Simulation summary

When Be on the Ga site neighboring the H interstitial (Be_Ga–Hᵢ) in CuAu-I ordered GaInAs₂ (#115) (In and Ga in alternate (001) planes (the real alloy is mostly random), charge 0, Cs symmetry, atom: the defect's H, with 1 As and 1 Be as neighbours) is calculated with r2SCAN (remark: the cell may be too small), the As–H–Be bond angle is 169 °.